Simulation summary

PBEsol predicts that Mg4TiSnO8 (F-43m) (on the lattice of Mg4SnSiO8) (remark: without LO-TO splitting) has a maximum zone-center phonon frequency (no LO-TO splitting) of 776 cm^-1.
MACE-MPA-0 (machine-learned potential) predicts that InGaN2 (P3m1, #156) (-1% [11-20] uniaxial strain) (remark: without LO-TO splitting) has a maximum zone-center phonon frequency (no LO-TO splitting) of 637 cm^-1.
PBE gives SrSi2 (strontium disilicide) (P4132, #213) (biaxial ε∥ = +2.25%, (001) plane) (remark: without LO-TO splitting) a maximum zone-center phonon frequency (no LO-TO splitting) of 398 cm^-1.
rVV10 gives Ge2Ga2Te5 (P-3m1) (on the lattice of Ge2Sb2Te5) (remark: without LO-TO splitting) a maximum zone-center phonon frequency (no LO-TO splitting) of 154 cm^-1.
PBEsol predicts that HfZr3O8 (C222, #21) (remark: without LO-TO splitting) has a maximum zone-center phonon frequency (no LO-TO splitting) of 791 cm^-1.
PET-MAD-S 1.6 (machine-learned potential) predicts that TaTiIr4 (F-43m, #216) (remark: without LO-TO splitting) has a maximum zone-center phonon frequency (no LO-TO splitting) of 301 cm^-1.
r2SCAN gives a free-standing 2D crystal of PbO (lead(II) oxide) (+2% uniaxial strain along the shortest lattice vector, other dimensions fixed) (remark: without LO-TO splitting) a maximum zone-center phonon frequency (no LO-TO splitting) of 540 cm^-1.
SevenNet-l3i5 (machine-learned potential) gives TiNbGa2 (Pmmm, #47) (biaxial ε∥ = -0.75%, (001) plane) (remark: without LO-TO splitting) a maximum zone-center phonon frequency (no LO-TO splitting) of 268 cm^-1.